{"formula": "Ga3Al2P5", "sg": "I-4m2, No. 119", "xc": "WC", "theoretical VBM–CBM gap [eV]": 1.4}
{"formula": "CdSnO2", "sg": "P4/nmm, No. 129", "xc": "rev-vdW-DF2", "enthalpy of formation [eV per atom]": -1.1}
{"formula": "TlNa2", "sg": "P6/mmm", "xc": "DFT (r2SCAN)", "theoretical VBM–CBM gap [eV]": 0.0}
{"formula": "Cd3ZnSe4", "sg": "Cm, No. 8", "case": "ε_biax = +1% in the (010) plane", "xc": "SevenNet-0 (machine-learned potential)", "volume [Å^3/atom]": 29}
{"formula": "Sr5MgV3O12", "sg": "P31m", "xc": "PBE+U", "largest local spin magnetic moment μ_spin [Bohr magnetons]": 1.020}
{"formula": "graphite (C)", "sg": "P63/mmc", "case": "-0.5% biaxial strain in the (0001) plane", "xc": "r2SCAN+rVV10", "energy relative to the unstrained structure [meV per atom]": 2.075, "mean in-plane stress (negative in compression) [GPa]": -6.658}
{"formula": "MgZn2", "sg": "C2/c, No. 15", "xc": "DFT-PBE", "remark": "doubtful: it includes the strain energy of another functional's geometry", "relative energy vs. the P63/mmc polymorph [meV per atom]": 117.9}
{"formula": "gallium telluride (GaTe)", "case": "freestanding sheet", "xc": "HSE06@PBE", "VBM depth below vacuum [eV]": 5.6}
{"formula": "HfTi3O8", "sg": "P2, No. 3", "case": "ε_biax = +0.75% in the (001) plane", "xc": "DFT-PBE", "distance from O to its farthest first-shell neighbor [Å]": 2.200, "strain along the (001) plane normal [%]": -0.627}
{"formula": "Ni3Zn3GaSb", "sg": "Amm2, No. 38", "case": "at a pressure of 4 GPa", "xc": "DFT-PBEsol", "a [Å]": 4.211, "lattice parameter b [Å]": 5.347, "unit cell dimension c [Å]": 9.273, "ρ [g cm⁻³]": 8.966, "average nearest-neighbor distance [Å]": 2.495, "minimum first-shell distance around Ga [Å]": 2.473}
{"formula": "boron phosphide (BP)", "sg": "P63/mmc, No. 194", "case": "under uniaxial strain of -1% in the [1-100] direction", "xc": "GFN1-xTB (tight binding)", "energy relative to the unstrained structure [meV per atom]": 1.760, "tension-positive uniaxial stress [GPa]": -3.595}
{"formula": "SrBaRu2O6", "sg": "Fm-3m, No. 225", "case": "ε_biax = -1.5% in the (001) plane", "xc": "DFT-PBE", "density of states within about 0.2 eV of the Fermi energy [states/eV per atom]": 0.526, "spin polarisation in the vicinity of the Fermi level [%]": 3.88, "energy relative to the unstrained structure [meV per atom]": 6.780, "mean in-plane stress (negative in compression) [GPa]": -5.134}
{"formula": "InAgTe2", "sg": "P-421m, No. 113", "case": "at the lattice parameters of YAgTe2", "xc": "DFT-PBE", "remark": "doubtful", "density of states within about 0.2 eV of the Fermi energy [states/eV per atom]": 0.346}
{"formula": "Ca3PSb", "sg": "Pmm2", "case": "-0.75% biaxial strain in the (010) plane", "xc": "PET-MAD-S 1.6 (machine-learned potential)", "frequency of the lowest Γ-point optical mode (negative values denote imaginary frequencies) [cm⁻¹]": 73.04}
{"formula": "cubic barium titanate", "case": "+2.25% shear, axes [001] and [110]", "xc": "PET-MAD-S 1.6 (machine-learned potential)", "energy relative to the unstrained structure [meV per atom]": 2.582, "σ_shear [GPa]": 2.857}
{"formula": "PbSi9", "sg": "I-4, No. 82", "xc": "DFT-PBE", "average electron effective mass [mₑ]": 0.27}
{"formula": "hexagonal close-packed osmium", "case": "under biaxial strain of +3% in the (11-20) plane, other dimensions fixed", "xc": "SevenNet-l3i5 (machine-learned potential)", "remark": "without LO-TO splitting", "maximum zone-center phonon frequency (no LO-TO splitting) [cm⁻¹]": 153}
{"formula": "CaCNSb", "sg": "R3m, No. 160", "case": "at a pressure of 1.5 GPa", "xc": "DFT-PBE", "volume [Å^3/atom]": 23}
{"formula": "MnGeO3", "sg": "R3c", "case": "at 5 GPa", "xc": "DFT-PBEsol", "remark": "not the ground state", "net spin moment [Bohr magnetons per atom]": 1.0}
{"formula": "HgIn", "sg": "P-6m2, No. 187", "xc": "DFT (r2SCAN)", "density of states within about 0.2 eV of the Fermi energy [states/eV per atom]": 0.394}
{"formula": "PbCdO2", "sg": "P4/nmm, No. 129", "xc": "LAK", "theoretical VBM–CBM gap [eV]": 1.7}
{"formula": "HfZr2Ti3N6", "sg": "C2/m", "xc": "BLYP", "theoretical VBM–CBM gap [eV]": 0.0}
{"formula": "SiGe", "sg": "Ama2, No. 40", "case": "+4.5% shear, axes [001] and [010]", "xc": "rSCAN", "energy relative to the unstrained structure [meV per atom]": 10.21, "σ_shear [GPa]": 3.392}
{"formula": "Rb4CuPBr3", "sg": "P-6m2, No. 187", "xc": "PET-OMat-S (machine-learned potential)", "enthalpy of formation [eV per atom]": -1.2}